DFT results

Within r2SCAN on r2SCAN+rVV10 geometries, a substrate-free Hf$_{0.5}$Zr$_{0.5}$O$_{2}$ film with a thickness of 8 cation layers, cut parallel to the (011) plane of the polar Pca21 crystal (polar axis c, Hf and Zr in alternate planes, with 2 H2O taken up on each face per 37 Å² cell) (remark: not checked against measurements; it may have no barrier to the lower form; sensitive to the arrangement of H; only metastable) is found to have a vacuum level at the polarization's positive face minus that at its negative face of -2.14 eV.
Within PBEsol on r2SCAN+rVV10 geometries, a substrate-free HfO$_{2}$ film with a thickness of 5 cation layers, cut parallel to the (111) plane of the polar Pca21 crystal (polar axis c, at +3% biaxial strain, with 1 × (OH⁻ added on the positive face and H⁺ added on the negative face) per 48 Å² cell) (remark: not checked against measurements; sensitive to the arrangement of H) is found to have a vacuum level at the polarization's positive face minus that at its negative face of 0.80 eV.
Within LDA on r2SCAN+rVV10 geometries, a substrate-free ZrO$_{2}$ film with a thickness of 5 cation layers, cut parallel to the (111) plane of the polar Pca21 crystal (polar axis c, with 2 × (O replaced by NH) on each face per 46 Å² cell) (remark: not checked against measurements; sensitive to the arrangement of H) is found to have a vacuum level at the polarization's positive face minus that at its negative face of -1.33 eV.